First-principles data

Within r2SCAN meta-GGA, Al-site vanadium in w-AlN (1 in 36) is found to have a substitution energy of 2.12 eV.
The (110) facet of Hf5Pd3 (P4/mmm, No. 123) (11.4 Å film) was studied in r2SCAN meta-GGA, where its surface energy equals 1.85 J/m².
Within HSE06 hybrid DFT, the (110) facet of Ga2SnTe (I-42d, No. 122) (10.9 Å film) is found to have a calculated band gap of 0.99 eV.
AgCaPd (Imma, No. 74) was studied in HSE12, where its density of states within about 0.4 eV of the Fermi level equals 0.266 states/eV per atom.